Computed values

formula, case, theory, remark, atoms-in-molecules (AIM) charge on Mo [e], total spin magnetic moment [Bohr magnetons]
amorphous Na₂Si₂O₅ with one added Mo atom, "q = +1, average of the lowest-energy sites of the cells", r²SCAN, a learned potential made the glass, 1.43, 3